First-principles data

Q: What does PBEsol ΔSCF on r2SCAN+rVV10 geometries give for a surface Co atom (bonded to 9 Co, and to O and C of the adsorbate; 0.1 Å above the adsorbate-free surface's top heavy atom) beside the adsorbed product of the step OMe* → O* + CH3* (earlier: OMe is adsorbed alone) on pristine Co(0001) (coverage 1.19 per nm²) (remark: its calibration, in a metal, may not carry over; the product may have lower forms; about the mean of a spin-split line)?
A: The binding energy of the Co 2p3/2 photoemission line (zero at the Fermi level, calibrated using one measured line) is 778.31 eV.